Relaxed structures from a DFT study of interstitial H near the interface of pseudomorphic In0.5Ga0.5P on GaAs(001)

They can include metastable forms and reference structures, such as a clean host or a free molecule. Learned potentials proposed many of the starting structures, and made any amorphous part.

A periodic cell (As96Ga152HIn40P96, charge +1), relaxed in HSE06:
385
Lattice="11.3359 11.3359 0 -11.3359 11.3359 0 0 0 33.8213" pbc="T T T"
Ga -0.002 0.002 0.641
Ga -2.836 2.836 0.608
Ga 2.832 2.836 0.608
Ga -5.671 5.67 0.64
Ga -0.002 5.67 0.641
Ga 5.666 5.669 0.64
Ga -8.504 8.504 0.608
Ga -2.837 8.505 0.607
Ga 2.832 8.504 0.608
Ga 8.5 8.504 0.608
Ga -5.67 11.338 0.64
Ga -0.003 11.338 0.638
Ga 5.666 11.338 0.64
Ga -2.836 14.172 0.608
Ga 2.832 14.173 0.606
Ga -0.002 17.006 0.64
As 1.403 1.441 2.044
As -1.41 4.233 2.045
As -4.266 7.11 2.043
As 1.403 7.109 2.044
As 7.072 7.108 2.043
As -7.077 9.901 2.044
As -1.41 9.901 2.043
As 4.259 9.901 2.043
As -4.265 12.777 2.044
As 1.401 12.779 2.039
As 7.071 12.777 2.044
As -7.077 15.568 2.044
As -1.409 15.568 2.043
As 4.258 15.569 2.043
As 1.403 18.445 2.044
As -1.409 21.236 2.044
Ga -2.839 5.673 3.435
Ga 2.832 5.672 3.436
Ga -8.505 11.339 3.436
Ga -2.837 11.339 3.436
Ga 2.828 11.342 3.43
Ga 8.498 11.338 3.436
Ga -2.837 17.006 3.435
Ga 2.83 17.007 3.436
Ga -0.003 2.837 3.478
Ga -5.671 8.505 3.478
Ga -0.004 8.507 3.477
Ga 5.666 8.504 3.477
Ga -5.67 14.173 3.478
Ga -0.003 14.173 3.477
Ga 5.663 14.173 3.477
Ga -0.003 19.84 3.478
As -4.253 4.266 4.875
As 1.418 4.264 4.877
As -1.429 7.084 4.875
As 4.243 7.081 4.877
As -9.918 9.93 4.877
As -4.25 9.931 4.878
As 1.417 9.935 4.873
As 7.086 9.929 4.877
As -7.093 12.749 4.877
As -1.425 12.749 4.877
As 4.237 12.75 4.873
As 9.909 12.749 4.877
As -4.248 15.598 4.877
As 1.418 15.598 4.877
As -1.425 18.415 4.877
As 4.242 18.417 4.878
Ga 2.832 2.841 6.288
Ga -5.674 5.673 6.296
Ga -0.005 5.676 6.289
Ga 5.667 5.672 6.293
Ga -2.839 8.507 6.293
Ga 2.832 8.515 6.283
Ga 8.498 8.503 6.289
Ga -5.671 11.341 6.294
Ga -0.004 11.341 6.295
Ga 5.655 11.338 6.286
Ga 11.329 11.338 6.292
Ga -2.835 14.175 6.29
Ga 2.828 14.173 6.291
Ga 8.493 14.175 6.286
Ga -0.005 17.005 6.294
Ga 2.829 19.841 6.29
As 1.411 1.424 7.71
As -1.428 4.261 7.706
As 4.249 4.255 7.713
As -4.259 7.093 7.716
As 1.408 7.106 7.7
As 7.081 7.089 7.715
As -7.089 9.921 7.714
As -1.422 9.924 7.715
As 4.248 9.921 7.715
As 9.914 9.92 7.713
As -4.253 12.758 7.713
As 1.414 12.756 7.715
As 7.065 12.763 7.7
As -1.418 15.587 7.716
As 4.245 15.591 7.715
As 1.413 18.424 7.713
Ga -0.01 2.844 9.111
Ga -2.841 5.675 9.131
Ga 2.835 5.7 9.104
Ga -5.674 8.508 9.133
Ga -0.003 8.513 9.13
Ga 5.665 8.505 9.131
Ga -8.508 11.342 9.121
Ga -2.836 11.343 9.133
Ga 2.831 11.339 9.132
Ga 8.47 11.334 9.104
Ga -5.663 14.178 9.125
Ga -0.001 14.171 9.131
Ga 5.657 14.173 9.13
Ga -2.836 17.006 9.129
Ga 2.827 17.006 9.132
Ga -0.008 19.833 9.126
As 1.397 4.295 10.513
As -1.425 7.099 10.549
As -7.083 12.754 10.546
As 9.873 12.774 10.512
As 7.072 15.593 10.549
As 1.417 21.252 10.547
As -7.09 7.092 10.555
As 4.249 7.091 10.554
As -4.257 9.923 10.555
As 1.415 9.92 10.555
As 7.08 9.92 10.554
As -1.414 12.755 10.555
As 4.248 12.756 10.555
As -4.251 15.587 10.555
As 1.416 15.583 10.555
As -1.418 18.422 10.555
Ga 2.875 2.926 11.887
Ga 11.244 11.296 11.883
Ga -0.006 5.692 11.968
Ga 5.673 5.676 11.967
Ga -2.834 8.513 11.976
Ga 2.834 8.508 11.974
Ga 8.495 8.497 11.97
Ga 0.002 11.338 11.973
Ga 5.662 11.336 11.97
Ga -5.648 11.362 11.973
Ga -2.825 14.177 11.969
Ga 2.831 14.168 11.977
Ga 8.477 14.177 11.972
Ga -0.007 16.995 11.966
Ga 5.657 17.004 11.973
Ga 2.808 19.818 11.976
As 1.196 1.635 13.162
As -1.455 4.292 13.38
As 4.25 4.267 13.4
As -4.239 7.069 13.386
As 1.422 7.083 13.395
As -7.043 9.88 13.374
As -1.418 9.927 13.397
As 4.245 9.928 13.396
As 9.906 9.924 13.4
As -4.225 12.744 13.398
As 1.423 12.744 13.397
As 7.084 12.745 13.395
As -1.42 15.593 13.399
As 4.246 15.591 13.397
As -4.247 18.414 13.398
As 1.423 18.392 13.398
H -9.254 12.075 14.03
Ga -0.079 2.913 14.841
Ga -2.846 5.68 14.85
Ga 2.833 5.68 14.835
Ga -5.631 8.464 14.814
Ga 0.002 8.504 14.8
Ga 5.666 8.504 14.794
Ga -2.82 11.33 14.846
Ga 2.834 11.336 14.839
Ga 8.489 11.337 14.835
Ga -5.643 14.173 14.774
Ga 0.003 14.167 14.796
Ga 5.666 14.168 14.8
Ga -2.833 17.003 14.835
Ga 2.839 16.99 14.846
Ga -0.003 19.813 14.775
Ga -8.186 11.021 15.165
As -1.411 1.429 16.239
As 1.416 4.234 16.239
As -7.068 7.092 16.244
As -1.4 7.104 16.237
As 4.263 7.107 16.235
As -4.247 9.891 16.243
As 1.408 9.898 16.236
As 7.073 9.896 16.234
As -1.4 12.772 16.239
As 4.262 12.772 16.236
As -4.26 15.565 16.237
As 1.408 15.559 16.239
As 7.076 15.56 16.237
As -1.405 18.44 16.237
As -7.014 12.8 16.292
As 1.381 21.172 16.295
Ga 5.668 5.669 17.638
Ga 0.005 11.333 17.645
Ga 5.667 11.335 17.641
Ga 0.003 16.996 17.641
Ga 0 0.017 17.666
Ga 2.817 2.834 17.7
Ga 0.002 5.67 17.651
Ga -2.821 8.494 17.685
Ga 2.835 8.503 17.674
Ga 8.501 8.502 17.671
Ga -5.619 11.319 17.69
Ga -2.826 14.168 17.673
Ga 2.837 14.164 17.677
Ga 8.499 14.168 17.683
Ga 5.676 16.991 17.653
Ga 2.851 19.787 17.725
P -1.47 4.331 18.97
P 4.197 4.332 18.968
P -4.188 6.995 18.972
P 1.478 7 18.97
P -7.132 9.992 18.981
P -1.466 9.999 18.973
P 4.197 10 18.967
P 9.865 9.999 18.968
P -9.858 12.665 18.986
P -4.171 12.672 18.992
P 1.477 12.666 18.97
P 7.143 12.664 18.97
P -1.471 15.668 18.969
P 4.198 15.662 18.973
P -4.192 18.335 18.965
P 1.47 18.312 18.993
In -0.003 2.837 20.39
Ga -2.829 5.664 20.415
Ga 2.836 5.668 20.412
In -5.656 8.489 20.392
In 0.006 8.498 20.383
In 5.67 8.5 20.376
Ga -8.493 11.327 20.424
Ga -2.816 11.329 20.426
Ga 2.838 11.333 20.41
Ga 8.503 11.334 20.412
In -5.666 14.17 20.385
In 0.004 14.166 20.378
In 5.671 14.164 20.383
Ga -2.832 17.002 20.408
Ga 2.842 16.986 20.426
In 0.001 19.836 20.384
P -4.122 4.228 21.807
P 1.547 4.231 21.808
P -1.538 7.1 21.807
P 4.13 7.101 21.805
P -9.791 9.895 21.81
P -4.118 9.896 21.812
P 1.548 9.897 21.807
P 7.213 9.896 21.804
P -7.205 12.769 21.81
P -1.532 12.771 21.814
P 4.128 12.766 21.808
P 9.795 12.767 21.808
P -4.121 15.568 21.806
P 1.544 15.558 21.814
P -1.542 18.436 21.806
P 4.13 18.432 21.812
Ga -2.832 2.831 23.244
In -5.662 5.662 23.212
In 0.003 5.666 23.21
Ga -8.498 8.496 23.245
Ga -2.828 8.497 23.246
Ga 2.838 8.499 23.241
In -11.333 11.333 23.21
In -5.662 11.332 23.211
In 0.008 11.332 23.212
In 5.671 11.332 23.207
Ga -8.499 14.168 23.244
Ga -2.83 14.168 23.243
Ga 2.838 14.162 23.246
In -5.665 17.002 23.208
In 0.002 17.001 23.208
Ga -2.832 19.835 23.242
P -1.527 4.253 24.639
P 4.142 4.255 24.639
P -4.135 7.076 24.64
P 1.533 7.078 24.639
P -7.195 9.922 24.639
P -1.525 9.922 24.64
P 4.142 9.921 24.639
P 9.808 9.921 24.638
P -9.804 12.746 24.639
P -4.135 12.747 24.64
P 1.534 12.744 24.644
P 7.199 12.744 24.639
P -1.528 15.591 24.64
P 4.141 15.588 24.64
P -4.136 18.414 24.639
P 1.531 18.412 24.639
In 0.002 2.832 26.058
Ga -2.831 5.665 26.058
Ga 2.837 5.666 26.057
In -5.665 8.499 26.058
In 0.004 8.499 26.058
In 5.67 8.5 26.058
Ga -8.5 11.334 26.057
Ga -2.831 11.334 26.057
Ga 2.838 11.332 26.059
Ga 8.504 11.334 26.057
In -5.666 14.168 26.058
In 0.002 14.168 26.058
In 5.67 14.166 26.058
Ga -2.832 17.003 26.057
Ga 2.836 17.001 26.057
In 0.002 19.836 26.057
P -4.137 4.255 27.471
P 1.531 4.256 27.471
P -1.528 7.078 27.471
P 4.14 7.078 27.471
P -9.806 9.924 27.47
P -4.137 9.924 27.47
P 1.531 9.923 27.472
P 7.199 9.924 27.471
P -7.196 12.746 27.471
P -1.528 12.746 27.471
P 4.141 12.745 27.473
P 9.808 12.746 27.471
P -4.138 15.592 27.471
P 1.53 15.592 27.471
P -1.529 18.414 27.471
P 4.139 18.414 27.471
In 0.001 -0.001 28.906
Ga -2.833 2.833 28.871
Ga 2.835 2.833 28.871
In -5.667 5.667 28.906
In 0.001 5.667 28.907
In 5.669 5.667 28.907
Ga -8.501 8.502 28.87
Ga -2.833 8.501 28.87
Ga 2.835 8.501 28.872
Ga 8.503 8.501 28.871
In -5.667 11.335 28.905
In 0.001 11.335 28.906
In 5.67 11.334 28.907
Ga -2.833 14.17 28.87
Ga 2.835 14.169 28.871
In 0.001 17.003 28.906
P -1.543 4.232 30.302
P 4.125 4.232 30.302
P -4.126 7.104 30.301
P 1.542 7.104 30.303
P -7.211 9.9 30.301
P -1.543 9.9 30.302
P 4.125 9.9 30.303
P 9.793 9.9 30.302
P -9.794 12.773 30.302
P -4.126 12.773 30.301
P 1.542 12.772 30.302
P 7.211 12.772 30.303
P -1.543 15.568 30.302
P 4.125 15.568 30.302
P -4.126 18.441 30.302
P 1.542 18.441 30.301
In 0 2.834 31.732
Ga -2.835 5.669 31.699
Ga 2.833 5.668 31.699
In -5.669 8.502 31.73
In -0.001 8.502 31.731
In 5.668 8.502 31.732
Ga -8.503 11.337 31.699
Ga -2.835 11.337 31.698
Ga 2.833 11.336 31.699
Ga 8.502 11.337 31.699
In -5.669 14.17 31.731
In -0.001 14.171 31.731
In 5.668 14.171 31.731
Ga -2.835 17.005 31.699
Ga 2.833 17.005 31.698
In 0 19.838 31.731
P -4.196 4.337 33.137
P 1.472 4.336 33.137
P -1.476 7.003 33.137
P 4.192 7.003 33.137
P -9.864 10.005 33.137
P -4.197 10.005 33.136
P 1.472 10.004 33.136
P 7.14 10.004 33.137
P -7.144 12.671 33.137
P -1.476 12.671 33.135
P 4.193 12.671 33.136
P 9.861 12.671 33.137
P -4.196 15.672 33.136
P 1.472 15.673 33.135
P -1.475 18.339 33.136
P 4.192 18.339 33.136

A periodic cell (As96Ga152HIn40P96, net moment 1 μB), relaxed in HSE06:
385
Lattice="11.3359 11.3359 0 -11.3359 11.3359 0 0 0 33.8213" pbc="T T T"
Ga -0.002 0.002 0.643
Ga -2.836 2.837 0.61
Ga 2.832 2.836 0.611
Ga -5.672 5.672 0.64
Ga -0.003 5.671 0.642
Ga 5.665 5.669 0.641
Ga -8.504 8.505 0.61
Ga -2.838 8.506 0.607
Ga 2.831 8.504 0.608
Ga 8.501 8.505 0.609
Ga -5.671 11.338 0.642
Ga -0.006 11.339 0.636
Ga 5.666 11.339 0.641
Ga -2.837 14.172 0.608
Ga 2.831 14.176 0.604
Ga -0.002 17.007 0.64
As 1.402 1.442 2.046
As -1.41 4.234 2.045
As -4.268 7.113 2.041
As 1.402 7.111 2.044
As 7.071 7.109 2.041
As -7.079 9.902 2.045
As -1.412 9.904 2.041
As 4.258 9.902 2.042
As -4.266 12.778 2.044
As 1.396 12.784 2.033
As 7.07 12.778 2.044
As -7.077 15.569 2.045
As -1.41 15.57 2.04
As 4.256 15.572 2.041
As 1.402 18.446 2.044
As -1.41 21.237 2.045
Ga -2.841 5.675 3.435
Ga 2.83 5.673 3.439
Ga -8.506 11.341 3.441
Ga -2.839 11.341 3.439
Ga 2.823 11.347 3.422
Ga 8.497 11.34 3.439
Ga -2.837 17.007 3.435
Ga 2.829 17.009 3.439
Ga -0.005 2.839 3.482
Ga -5.673 8.507 3.481
Ga -0.006 8.509 3.477
Ga 5.665 8.505 3.477
Ga -5.672 14.174 3.482
Ga -0.006 14.176 3.478
Ga 5.661 14.176 3.477
Ga -0.004 19.842 3.482
As -4.256 4.269 4.873
As 1.417 4.266 4.879
As -1.432 7.087 4.873
As 4.243 7.084 4.877
As -9.92 9.933 4.88
As -4.253 9.934 4.879
As 1.414 9.945 4.865
As 7.083 9.93 4.877
As -7.096 12.751 4.88
As -1.427 12.753 4.877
As 4.228 12.753 4.865
As 9.907 12.75 4.879
As -4.248 15.6 4.876
As 1.414 15.601 4.877
As -1.427 18.415 4.876
As 4.239 18.42 4.879
Ga -2.845 2.844 6.287
Ga 2.83 2.842 6.296
Ga -5.676 5.675 6.299
Ga -0.01 5.679 6.29
Ga 5.666 5.673 6.297
Ga -8.508 8.508 6.297
Ga -2.842 8.51 6.296
Ga 2.83 8.526 6.275
Ga 8.497 8.504 6.293
Ga -5.674 11.343 6.3
Ga -0.006 11.345 6.297
Ga 5.644 11.34 6.279
Ga 11.328 11.34 6.3
Ga -2.838 14.177 6.295
Ga 2.825 14.176 6.293
Ga -0.007 17.008 6.299
As 1.408 1.427 7.716
As -1.429 4.262 7.706
As 4.248 4.26 7.714
As -4.261 7.096 7.717
As 1.404 7.124 7.684
As 7.081 7.09 7.718
As -7.092 9.925 7.718
As -1.425 9.929 7.714
As 4.247 9.922 7.715
As 9.909 9.921 7.714
As -4.257 12.763 7.715
As 1.412 12.759 7.717
As 7.047 12.767 7.684
As -1.42 15.589 7.719
As 4.24 15.594 7.714
As 1.408 18.428 7.715
Ga -0.014 2.848 9.124
Ga -2.843 5.677 9.133
Ga 2.827 5.719 9.089
Ga -5.677 8.511 9.139
Ga -0.007 8.516 9.13
Ga 5.665 8.505 9.138
Ga -8.511 11.345 9.135
Ga -2.842 11.345 9.137
Ga 2.83 11.34 9.135
Ga 8.451 11.343 9.089
Ga -5.673 14.175 9.136
Ga -0.003 14.173 9.138
Ga 5.654 14.177 9.13
Ga -2.838 17.008 9.138
Ga 2.825 17.012 9.137
Ga -0.005 19.843 9.136
As 1.404 4.319 10.489
As -1.426 7.102 10.548
As 9.85 12.768 10.489
As 7.069 15.595 10.548
As -7.096 7.097 10.558
As 4.248 7.089 10.553
As -9.921 9.922 10.559
As -4.262 9.929 10.558
As 1.414 9.921 10.555
As 7.082 9.921 10.553
As -7.088 12.756 10.559
As -1.419 12.757 10.558
As 4.248 12.757 10.556
As -4.254 15.587 10.559
As 1.414 15.587 10.558
As -1.417 18.425 10.559
Ga 2.844 2.933 11.88
Ga 11.237 11.327 11.877
Ga -0.01 5.684 11.965
Ga 5.665 5.669 11.977
Ga -2.84 8.512 11.976
Ga 2.833 8.504 11.975
Ga 8.502 8.505 11.98
Ga -5.671 11.341 11.992
Ga -0.001 11.337 11.976
Ga 5.666 11.337 11.972
Ga -2.834 14.172 11.98
Ga 2.833 14.171 11.98
Ga 8.486 14.18 11.969
Ga -0.002 17.004 11.976
Ga 5.658 17.01 11.973
Ga 2.829 19.841 11.996
As 1.088 1.744 13.046
As -1.477 4.314 13.384
As 4.246 4.253 13.401
As -4.248 7.079 13.39
As 1.42 7.078 13.394
As -7.046 9.883 13.411
As -1.421 9.926 13.398
As 4.246 9.927 13.395
As 9.922 9.928 13.402
As -4.237 12.742 13.402
As 1.422 12.745 13.397
As 7.089 12.746 13.394
As -1.421 15.594 13.4
As 4.247 15.594 13.398
As -4.246 18.413 13.396
As 1.425 18.404 13.402
H -9.286 12.104 14.099
Ga -0.085 2.919 14.802
Ga -2.859 5.694 14.841
Ga 2.832 5.668 14.833
Ga -5.643 8.476 14.809
Ga 0 8.499 14.798
Ga 5.668 8.502 14.794
Ga -2.828 11.329 14.847
Ga 2.835 11.335 14.837
Ga 8.502 11.337 14.834
Ga -5.662 14.155 14.801
Ga 0.002 14.168 14.798
Ga 5.671 14.17 14.798
Ga -2.833 17.003 14.84
Ga 2.841 16.998 14.847
Ga 0.015 19.831 14.802
Ga -8.318 11.149 15.057
As -1.393 1.427 16.231
As 1.417 4.217 16.231
As -7.063 7.091 16.249
As -1.4 7.1 16.239
As 4.264 7.102 16.232
As -4.247 9.886 16.247
As 1.409 9.895 16.234
As 7.078 9.896 16.232
As -1.401 12.77 16.238
As 4.265 12.771 16.234
As -4.259 15.56 16.235
As 1.41 15.56 16.238
As 7.08 15.559 16.238
As -1.401 18.438 16.236
As -6.999 12.764 16.311
As 1.417 21.154 16.314
Ga 0.011 5.658 17.638
Ga -11.318 11.326 17.647
Ga 0.006 11.331 17.642
Ga 5.672 11.332 17.637
Ga -5.665 17 17.637
Ga 0.004 16.995 17.644
Ga 5.676 16.988 17.649
Ga -2.824 2.823 17.67
Ga -2.818 8.494 17.682
Ga 2.838 8.498 17.669
Ga -5.613 11.32 17.694
Ga -8.493 14.153 17.68
Ga -2.827 14.165 17.676
Ga 2.839 14.164 17.674
Ga -2.83 19.835 17.669
Ga 2.848 19.78 17.73
P -1.465 4.326 18.965
P 4.199 4.33 18.967
P -4.185 6.992 18.972
P 1.481 6.995 18.966
P -7.125 9.986 18.983
P -1.461 9.997 18.977
P 4.199 9.998 18.965
P 9.867 9.998 18.967
P -9.853 12.66 18.976
P -4.155 12.665 19.003
P 1.479 12.664 18.969
P 7.148 12.661 18.966
P -1.469 15.665 18.971
P 4.2 15.658 18.977
P -4.19 18.333 18.965
P 1.475 18.295 19.005
In 0.006 2.828 20.375
Ga -2.825 5.659 20.407
Ga 2.841 5.663 20.407
In -5.654 8.487 20.389
In 0.011 8.493 20.377
In 5.672 8.497 20.372
Ga -8.489 11.323 20.413
Ga -2.805 11.329 20.432
Ga 2.84 11.33 20.407
Ga 8.507 11.329 20.407
In -5.661 14.166 20.376
In 0.006 14.163 20.377
In 5.676 14.158 20.377
Ga -2.83 17 20.407
Ga 2.841 16.974 20.432
In 0.004 19.831 20.376
P -4.118 4.224 21.805
P 1.549 4.227 21.804
P -1.535 7.096 21.806
P 4.132 7.099 21.805
P -9.788 9.891 21.806
P -4.113 9.892 21.814
P 1.551 9.893 21.807
P 7.215 9.893 21.804
P -7.202 12.767 21.806
P -1.522 12.769 21.823
P 4.132 12.763 21.808
P 9.799 12.766 21.804
P 1.546 15.547 21.823
P -4.12 15.564 21.807
P -1.539 18.434 21.807
P 4.133 18.427 21.813
Ga -2.828 2.827 23.238
In -5.659 5.657 23.208
In 0.007 5.661 23.204
Ga -8.496 8.494 23.239
Ga -2.824 8.493 23.243
Ga 2.841 8.496 23.239
In -11.331 11.33 23.202
In -5.66 11.33 23.204
In 0.015 11.327 23.214
In 5.674 11.328 23.205
Ga -8.496 14.165 23.237
Ga -2.828 14.167 23.242
Ga 2.841 14.155 23.249
In -5.662 17 23.204
In 0.003 16.998 23.205
Ga -2.831 19.833 23.239
P -1.525 4.252 24.637
P 4.142 4.253 24.637
P -4.132 7.073 24.64
P 1.534 7.075 24.638
P -7.193 9.92 24.637
P -1.522 9.918 24.642
P 4.144 9.919 24.641
P 9.81 9.921 24.637
P -9.803 12.743 24.635
P -4.134 12.744 24.639
P 7.202 12.742 24.638
P -1.526 15.59 24.642
P 4.144 15.585 24.642
P -4.135 18.412 24.639
P 1.533 18.41 24.638
P 1.538 12.738 24.65
In 0.004 2.829 26.053
Ga -2.828 5.662 26.056
Ga 2.838 5.664 26.054
In -5.664 8.498 26.053
In 0.006 8.496 26.057
In 5.672 8.497 26.057
Ga -8.498 11.333 26.052
Ga -2.829 11.332 26.054
Ga 2.842 11.328 26.062
Ga 8.506 11.332 26.054
In -5.665 14.167 26.053
In 0.004 14.166 26.056
In 5.674 14.163 26.057
Ga -2.831 17.002 26.056
Ga 2.838 16.999 26.054
In 0.003 19.834 26.053
P -4.135 4.253 27.471
P 1.532 4.254 27.469
P -1.526 7.076 27.472
P 4.141 7.076 27.471
P -9.805 9.923 27.468
P -4.136 9.922 27.469
P 1.533 9.919 27.474
P 7.2 9.923 27.471
P -7.196 12.745 27.468
P -1.527 12.745 27.471
P 4.144 12.744 27.475
P 9.809 12.745 27.47
P -4.138 15.591 27.47
P 1.532 15.59 27.471
P -1.528 18.414 27.471
P 4.141 18.413 27.469
Ga -2.831 2.832 28.87
In -5.666 5.666 28.903
In 0.003 5.665 28.905
Ga -8.5 8.501 28.867
Ga -2.832 8.5 28.869
Ga 2.836 8.498 28.872
In -11.334 11.334 28.904
In -5.667 11.334 28.902
In 0.002 11.334 28.905
In 5.672 11.333 28.908
Ga -8.501 14.168 28.869
Ga -2.833 14.169 28.869
Ga 2.836 14.168 28.87
In -5.667 17.001 28.906
In 0.002 17.002 28.904
Ga -2.832 19.837 28.87
P -1.542 4.231 30.303
P 4.125 4.231 30.302
P -4.126 7.104 30.301
P 1.542 7.102 30.303
P -7.211 9.9 30.3
P -1.543 9.899 30.301
P 4.126 9.899 30.303
P 9.794 9.9 30.302
P -9.794 12.772 30.301
P -4.127 12.772 30.299
P 1.542 12.772 30.301
P 7.212 12.772 30.303
P -1.543 15.568 30.3
P 4.126 15.569 30.301
P -4.126 18.44 30.301
P 1.542 18.442 30.299
In 0 2.834 31.732
Ga -2.835 5.669 31.699
Ga 2.833 5.667 31.7
In -5.669 8.503 31.73
In -0.001 8.502 31.731
In 5.668 8.502 31.733
Ga -8.503 11.337 31.698
Ga -2.837 11.337 31.696
Ga 2.833 11.336 31.699
Ga 8.503 11.337 31.7
In -5.669 14.169 31.731
In -0.001 14.171 31.729
In 5.668 14.171 31.731
Ga -2.835 17.005 31.698
Ga 2.833 17.007 31.696
In 0 19.839 31.731
P -4.196 4.337 33.137
P 1.472 4.336 33.138
P -1.476 7.003 33.137
P 4.192 7.002 33.136
P -9.864 10.005 33.136
P -4.198 10.006 33.134
P 1.471 10.005 33.135
P 7.14 10.005 33.136
P -7.144 12.671 33.137
P -1.478 12.672 33.132
P 4.192 12.672 33.135
P 9.861 12.671 33.138
P -4.197 15.672 33.135
P 1.471 15.676 33.132
P -1.475 18.34 33.135
P 4.191 18.341 33.135
